Compound & Case & Theory & Total-energy difference E − E_P4mm [meV per atom] \\
\hline
cubic lead(II) titanate & starting symmetry: Pmmm & DFT (PBEsol) & 15.94 \\